First-principles data

YPtIn (space group P-62m, hexagonal), r2SCAN structure by hybrid DFT (HSE06) → Sharvin conductance per unit area through the (0001) plane 0.620 ×10¹⁵ S/m², Sharvin conductance per unit area through the (10-10) plane 0.371 ×10¹⁵ S/m², Sharvin conductance per unit area through the (11-20) plane 0.377 ×10¹⁵ S/m², Sharvin conductance per unit area through the (10-11) plane 0.611 ×10¹⁵ S/m²
ZrF3-OZr(OH)3(aq), before any attack on the bond shown by the dash by ωB97M-V/SMD//B3LYP-D4 → Zr–O(leaving group) Wiberg bond index 1.05, IAO atomic charge at the Zr centre 2.01 e, partial charge on the leaving oxygen from intrinsic atomic orbital analysis -0.82 e, highest occupied molecular orbital (HOMO) energy -11.290 eV, LUMO energy level (E_LUMO, potentially a diffuse state) 0.469 eV
bare monoclinic HfO2 (-111) slab, band of the C-H stretch of CH3 bonded to N (mixed with the symmetric C-H stretch of CH3 bonded to Si; the 2nd highest in wavenumber of 3 such; one mode per cell) at the reacting site after the step SiMe3(NMe2) → SiMe3* + NMe2*, 1.3 nm² cell by DFT (PBEsol) (remark: such values missed their lab check in r2SCAN+rVV10; the product may have lower forms) → harmonic frequency ω 2938 1/cm
polar orthorhombic (Pca21) HfO2 with Ba on 3.12% of the cation sites and compensating vacancies on 1.56% of the O sites, (111) film at -3% biaxial strain, one quasi-random Hf31BaO63 cell, lowest unconstrained path found for polarization reversal in 32 formula units by DFT (LDA) (remark: not checked against measurements) → ferroelectric switching barrier 22.2 meV per formula unit
Rh (space group Fm-3m, cubic), (111) cleavage through a layer of substitutional Be on Rh sites, 4.0 Be per nm² or 1 per 4 primitive cells of the plane, neutral cell, cut between atomic planes 2.19 Å apart by RPBE on rescaled r²SCAN geometries (remark: the same calculation in r2SCAN missed its lab check; may be of another magnetic state) → segregation energy per Be atom from the bulk to the relaxed fracture surface (negative for an embrittler) -0.03 eV, relative change in relaxed work of separation with respect to the pure crystal -0.5 %
amorphous InZnO_x (In/Zn = 2/1), O atom (bonded to 3 In; 3.71 Å from the defect) at interstitial H (charge +1; as a hydroxyl; nearest metals In at 2.6 Å, Zn at 2.6 Å, In at 2.7 Å, In at 3.1 Å and In at 3.2 Å) by DFT (r2SCAN) (remark: such values missed their lab check; a learned potential made the glass; includes a lasting rearrangement of the glass) → ¹⁷O NMR quadrupolar coupling parameter C_Q 4.82 MHz, η (EFG) 0.46
gaseous Sn(C5H8NS2)(Me)2Cl (C5H8NS2 has SMILES S=C([S-])N1CCCC1), from the crystal with space group P-1, 2 formula units per primitive cell by rev-vdW-DF2 → molecular dipole moment 7.16 D, smallest harmonic vibrational wavenumber ν̃_min 27 1/cm, d_avg(Sn–Cl) 2.443 Å, d_avg(Sn–S) 2.666 Å, d_avg(Sn–C) 2.151 Å
the gas-phase dissociative electron attachment e⁻ + BCl2(SMe) → BCl2 + SMe⁻ by r²SCAN-D4//ωB97X-D3(BJ) (remark: not checked against measurements) → thermochemical threshold at 0 K 2.52 eV
Ru2Al3 (space group I4/mmm), 0.2 at.% excess Al by r²SCAN + transition-state theory with r²SCAN vibrations (remark: this method missed its lab check on diffusion in compounds; uses lower magnetic states in which it wasn't relaxed; a lower path may exist) → activation energy for net-transport (non-tracer) diffusion of Ru in the basal plane at 300 °C 3.19 eV, log10[D_Ru (cm² s⁻¹)] for net mass transport, not tracer diffusion, at 100 °C, ⊥ c -48.3, log10[D_Ru (cm² s⁻¹)] for net mass transport, not tracer diffusion, at 300 °C, ⊥ c -33.3, log10[D_Ru (cm² s⁻¹)] for net mass transport, not tracer diffusion, at 400 °C, ⊥ c -29.1, D_0,⟂c(Ru), net-transport diffusion coefficient, not tracer 6e-06 cm²/s, activation volume for net-transport (non-tracer) diffusion of Ru in the basal plane 0.72 atomic volumes
isolated system of one neutral iron atom and one neutral lanthanum atom, lowest electronic state found, the interaction energy over the bare nuclei's repulsion by scalar-relativistic r²SCAN (remark: not checked against measurements) → screening function χ at an internuclear separation of 0.7 Å 0.0216, screening function χ at an internuclear separation of 0.8 Å 0.0145, screening function χ at an internuclear separation of 0.9 Å 0.00953
gas-phase reaction Si(CH3)3(NHSi(CH3)3) + cyclo[OSiH2OSiH2OSiH2] → Si(CH3)3(NHSiH2OSiH2OSiH2OSi(CH3)3), second reactant: a molecular model of a siloxane ring of three Si; surface modeled: silica by PW6B95-D3(BJ)//ωB97X-D3(BJ) (remark: not checked against measurements) → activation enthalpy at 298 K relative to the separated reactants on the singlet surface 92.2 kJ mol⁻¹
Al3Zr (space group I4/mmm, tetragonal), substitutional magnesium on the aluminum site (Mg_Al), the 4d Al site, D023 structure by RPBE (remark: not checked against measurements) → E_f − E_f,min for Mg sites, Al-rich limit bounded by zero native defect formation energy 0.93 eV, E_f − E_f,min for Mg sites, Zr-rich limit bounded by zero native defect formation energy 0.00 eV, ΔE_f relative to the most stable Mg site (midpoint chemical potentials) 0.00 eV
acid hydrolysis of the Ga–O bond in the Ga2O3 cluster model Ga(OH)F(H2O)-OGa(OH)2(H2O) by aqueous H3O⁺, 3 further explicit waters, etchant at 1 mol/L, hydrolysis by ωB97M-V/SMD//B3LYP-D4 (remark: this method missed its lab check; the metal has fewer neighbors than in many solids, so may react far more easily than its film; the metal may hold too few waters; ωB97M-V's barriers on metals are below measured ones; forms with a further bridge, which can be much lower, were left out) → ΔG‡(25 °C, largest rise from reactants or any earlier minimum) 36.4 kJ mol⁻¹, lg(k/s⁻¹) per bond from Eyring theory at 25 °C and c(etchant) = 1 mol/L 6.4
an isolated pair of neutral Pt atoms, lowest electronic state found, classical scattering by the repulsive part of the potential, by centre-of-mass energy by scalar-relativistic LDA (remark: not checked against measurements) → momentum-transfer cross section at 100 eV 5.49 Å², momentum-transfer cross section at 300 eV 3.74 Å², momentum-transfer cross section at 1000 eV 2.27 Å², momentum-transfer cross section at 3000 eV 1.34 Å²
LaNiP (space group P63/mmc, hexagonal), r2SCAN structure by r²SCAN with spin–orbit coupling + Boltzmann transport with a constant mean free path (remark: the same calculation in r2SCAN missed its lab check; so anisotropic that a polycrystal's value can lie far from the mean) → apparent carrier concentration from the magnitude of the mean Hall coefficient at 295 K 5.81 ×10²² cm⁻³, Hall mobility μ_H at 295 K per nanometer of mean free path 0.394 cm²/(V s)
LuGe2 (space group Cmcm), (110) top surface, current along [001], single crystal with fully diffuse surfaces by r²SCAN + a Boltzmann size-effect model (remark: not checked against measurements; its bulk resistivity comes from a calculation that missed its lab check) → ρ(295 K) of a square wire, w = h = 5 nm 33.4 μΩ cm, ρ(295 K) of a square wire, w = h = 10 nm 24.5 μΩ cm, ρ(295 K) of a square wire, w = h = 20 nm 20.2 μΩ cm
wurtzite-phase AlN in which 4.17% of the anions are replaced by carbon and 4.17% by oxygen, stress-free, Al48C2N44O2 cell, single domain by DFT (r2SCAN) (remark: not checked against measurements) → stress-form piezoelectric constant (e33) 1.54 C/m2, stress-form piezoelectric constant (e31) -0.58 C/m2, stress-form piezoelectric constant (e15) -0.29 C/m2, substrate-clamped piezoelectric coefficient (e31,f) -1.02 C/m2
amorphous InGaZnO4 of low density (5.53 g/cm³), O atom (bonded to 4 Zn; to 5 Zn without the defect; 3.47 Å from the defect) at an O vacancy (charge +2; the missing O was bonded to 1 In, 1 Ga and 1 Zn; nearest metals Ga at 1.8 Å, Zn at 1.8 Å, In at 2.2 Å, Zn at 2.8 Å and Zn at 3.3 Å) by DFT (r2SCAN) (remark: not checked against measurements; a learned potential made the glass; without the cell's charged background, about 0.2 eV higher per unit of positive charge; with the core hole its sign may differ) → initial-state O 1s core-level binding energy shift relative to the O average in the defect-free film 0.06 eV, initial-state O 1s core-level binding energy shift relative to the same atom in the defect-free structure -0.32 eV
a-In–Ga–Zn–O with cation ratio In:Ga:Zn = 5:1:6, In atom (with a share of the trapped electrons; neighbours O at 2.14, 2.17, 2.19 and 2.46 Å; nearest metal Zn at 2.54 Å; 1.52 Å from the defect) at an O vacancy (charge 0; the missing O was bonded to 1 In and 3 Zn; nearest metals In at 1.5 Å, Zn at 1.5 Å, Zn at 2.4 Å, Zn at 2.9 Å and In at 3.5 Å) by HSE06 ΔSCF on r²SCAN geometries (remark: not checked against measurements; a learned potential made the glass; it may ionize in a larger cell) → In 3d core-level shift (CLS) from the mean In binding energy in the pristine film -0.62 eV
gas-phase reaction Sn(NH2)3(NMe2) → Sn(NH2)2(NMe2) + NH2 by a collision-limit estimate on PBE0-D3(BJ) (remark: not checked against measurements) → log10 of an upper bound on the high-pressure rate constant in s⁻¹ at 200 °C -12.3, log10 of an upper bound on the high-pressure rate constant in s⁻¹ at 300 °C -6.9, log10 of an upper bound on the high-pressure rate constant in s⁻¹ at 400 °C -3.2
Mo (space group Im-3m, cubic), bound vacancy–helium pair, He next to 14 Mo, including the vacancy's formation, He taken from He gas by RPBE on rescaled r²SCAN geometries (remark: not checked against measurements) → solution energy without ZPE correction 4.56 eV, heat of solution with the ZPE correction calculated in r2SCAN 4.64 eV
glassy TiO2, reaction Ti-O + H2 → Ti-H + H-O of one molecule with one Ti-O bond, at one 1.82 Å bond picked for a low product, with the attacked Ti bonded to 5 O, and the leaving O to 2 Ti at an angle of 146° to the bond by r²SCAN+rVV10 (remark: a learned potential made the glass; other bonds change too) → zero-point energy correction to the pre-reaction complex energy (relative to the free gas and the empty glass) 0.22 eV
reaction SiN(C(CH3)(NCH(CH3)2))(CH(CH3)2)* → iPr-amd* + Si* on Cu(111), iPr-amd: N,N'-diisopropylacetamidinate by optB88-vdW//rev-vdW-DF2 (remark: not checked against measurements) → reaction energy E_rxn, non-interacting separate adsorbates 0.68 eV
unsupported 6-cation-layer Hf0.5Zr0.5O2 (110) slab cleaved from the tetragonal P42/nmc phase, indexed on a 3.6 × 3.6 × 5.2 Å cell, Hf and Zr in alternate planes, with 1 × (3 O replaced by 2 N) on each face per 26 Å² cell by r²SCAN+rVV10 (remark: not checked against measurements; the film left that phase as it relaxed, and what it became depends on the search) → eff. coordination no., cation layer 1 from the higher-vacuum-level side 4.9, eff. coordination no., cation layer 2 from the higher-vacuum-level side 6.0, eff. coordination no., cation layer 3 from the higher-vacuum-level side 6.8, eff. coordination no., cation layer 4 from the higher-vacuum-level side 6.8, eff. coordination no., cation layer 5 from the higher-vacuum-level side 6.0, eff. coordination no., cation layer 6 from the higher-vacuum-level side 4.9
O vacancy in amorphous In–Ga–Zn–O with a cation ratio In:Ga:Zn of 1:1:4 by HISS (remark: a learned potential made the glass; not checked against measurements; some of its traps are shallow in r2SCAN, and may ionise in a larger cell) → standard deviation of the ε(+2/0) transition level across defect sites 0.39 eV, site-to-site variation (standard deviation) of the +2/0 level, after any energetically favorable hop at each charge 0.37 eV, site-to-site spread (SD) of the +2/0 CTL, both charge states held at one site 0.26 eV
amorphous Si3N4 with surface densities of 4.3 NH2 and 4.3 NH per nm², reaction N-H* + MoCp2H2 → N-MoH(C5H5)2* + H2 (MoCp2H2 = bis(cyclopentadienyl)dihydridomolybdenum), 1.16 nm² cell, gas at 10 Pa by transition-state theory on optB88-vdW//r²SCAN+rVV10 (remark: r2SCAN+rVV10 missed its lab check on sticking probabilities; its edge-sharing tetrahedra may be unusually reactive; one patch of a glass that a learned potential made; the slab has a lower form; with estimated vibrations) → log10 of the first-order rate constant for reaction of the adsorbed species, in s⁻¹, at 250 °C -11.4
wurtzite Al0.75Sc0.25N with substitutional Be (4.17% of cations) and substitutional O (4.17% of anions), stress-free, one quasi-random Al34Sc12Be2N46O2 cell, lowest unconstrained path found for polarization reversal in 48 formula units by DFT (r2SCAN) (remark: not checked against measurements) → ferroelectric switching barrier 63.8 meV per formula unit
cleavage of the Si–Si bond in the Si cluster model Si(SiH3)2(OH)-SiH3 by aqueous F⁻, no further explicit waters, etchant at 1 mol/L, associative path by ωB97M-V/SMD//B3LYP-D4 (remark: this method missed its lab check; with so few waters the separated reactants lie too high, so the etchant seems too reactive) → ΔG‡(25 °C, largest rise from reactants or any earlier minimum) 27.8 kJ mol⁻¹, lg(k/s⁻¹) per bond from Eyring theory at 25 °C and c(etchant) = 1 mol/L 7.9
C at the Σ11 (113)[1-10] symmetric tilt grain boundary in fcc Ir, 1.17 solute atoms per nm² by DFT (r2SCAN) (remark: this method missed its lab check) → impurity segregation energy at its preferred segregation site, relative to its preferred site in bulk iridium (negative if bound) -0.56 eV
the gas-phase reaction Ru(EtCp)(dmpd) + Si(OH)4 → Ru(OSi(OH)3)(EtCp) + Hdmpd, second reactant: a molecular model of a silanol, in a model with no Si-H; surface modeled: silica; Hdmpd: 2,4-dimethyl-1,3-pentadiene, dmpd: 2,4-dimethylpentadienyl by ωB97X-D3(BJ) → S(TS) − S(separated reactants) at 298 K and 1 bar on the singlet spin surface -193.3 J/(mol K), zero-point energy of the singlet transition state relative to the separated reactants -7.8 kJ mol⁻¹
Hg–Hg pair (neutral atoms, isolated), lowest electronic state found, relative to the separate atoms by scalar-relativistic MP2 (remark: not checked against measurements) → two-body interaction energy at 0.45 Å separation 8312.9 eV, two-body interaction energy at 0.9 Å separation 628.5 eV, two-body interaction energy at 1 Å separation 398.8 eV, two-body interaction energy at 1.1 Å separation 259.0 eV, two-body interaction energy at 1.2 Å separation 169.6 eV, two-body interaction energy at 1.3 Å separation 112.5 eV
ligand-exchange reaction Si(CH3)3(N(CH3)2) + BH3 → SiH(CH3)2(N(CH3)2) + BH2CH3 in the gas phase by ωB97M-V//ωB97X-D3(BJ) (remark: not checked against measurements) → reaction enthalpy ΔH_r (298 K) -8.2 kJ mol⁻¹, ΔG_rxn (100 °C, 1 bar) -19.3 kJ mol⁻¹, ΔG_rxn (200 °C, 1 bar) -22.1 kJ mol⁻¹, ΔG_rxn (300 °C, 1 bar) -24.8 kJ mol⁻¹, ΔG_rxn (400 °C, 1 bar) -27.5 kJ mol⁻¹